Simulation summary

[r²SCAN] SrPtGa3 [#107]: Vzz(Pt) = -3.72 ×10²¹ V/m², quadrupole asymmetry parameter for platinum = 0.00
[r²SCAN] CaIrZn4 [#51]: Vzz(Ir) = -13.6 ×10²¹ V/m², quadrupole asymmetry parameter for iridium = 0.19
[r²SCAN] Bi4Ir6O19 [#197]: Vzz(Bi) = 4.78 ×10²¹ V/m², quadrupole asymmetry parameter for bismuth = 0.38, size of the Bi NMR quadrupolar coupling CQ = 48.8 MHz, highest nuclear quadrupole resonance frequency of bismuth = 8.04 MHz, Vzz(Ir) = 23.9 ×10²¹ V/m², quadrupole asymmetry parameter for iridium = 0.38
[r²SCAN] Co5PtAl6 [#65]: Vzz(Pt) = -2.01 ×10²¹ V/m², quadrupole asymmetry parameter for platinum = 0.85
[r²SCAN] Ca2Rh3IrGa4 [#115]: Vzz(Ir) = 26.0 ×10²¹ V/m², quadrupole asymmetry parameter for iridium = 0.00
[r2SCAN+rVV10] Ba3CuAg [#12]: Vzz(Cu) = -4.55 ×10²¹ V/m², quadrupole asymmetry parameter for copper = 0.82, size of the Cu NMR quadrupolar coupling CQ = 24.2 MHz, highest nuclear quadrupole resonance frequency of copper = 13.4 MHz, Vzz(Ag) = -4.50 ×10²¹ V/m², quadrupole asymmetry parameter for silver = 0.29
[r²SCAN] Na5HgS3 [#15]: Vzz(Hg) = -10.5 ×10²¹ V/m², quadrupole asymmetry parameter for mercury = 0.71, size of the Hg NMR quadrupolar coupling CQ = 98.1 MHz, highest nuclear quadrupole resonance frequency of mercury = 53.0 MHz
[r2SCAN+rVV10] Cs2Li2US4 [#12]: Vzz(Cs) = -7.79 ×10²¹ V/m², quadrupole asymmetry parameter for cesium = 0.03, size of the Cs NMR quadrupolar coupling CQ = 0.646 MHz, highest nuclear quadrupole resonance frequency of cesium = 0.138 MHz, Vzz(Li) = 0.055 ×10²¹ V/m², quadrupole asymmetry parameter for lithium = 0.94
[r²SCAN] PtAg3 [#123]: Vzz(Pt) = 2.61 ×10²¹ V/m², quadrupole asymmetry parameter for platinum = 0.00
[r²SCAN] Sr2RhIrN2 [Pmmm]: Vzz(Ir) = -58.1 ×10²¹ V/m², quadrupole asymmetry parameter for iridium = 0.01, size of the Ir NMR quadrupolar coupling CQ = 1147 MHz, highest nuclear quadrupole resonance frequency of iridium = 574 MHz
[r²SCAN] Sc5CoAu2 [#55]: Vzz(Au) = -29.0 ×10²¹ V/m², quadrupole asymmetry parameter for gold = 0.37
[r²SCAN] YRh2IrGa4 [R-3m]: Vzz(Ir) = -2.66 ×10²¹ V/m², quadrupole asymmetry parameter for iridium = 0.00